| formula | space group | theory | heat of formation [eV/atom] |
|---|---|---|---|
| Ba3Zn4 | Cmcm | r²SCAN | -0.17 |
| Mg2Ti3O8 | P63mc | HSE06 | -3.08 |
| monoclinic Cd2Ge2AsP3 | No. 5 | HSE06 | -0.15 |
| hexagonal Sc2RuAl3 | No. 194 | PBEsol | -0.63 |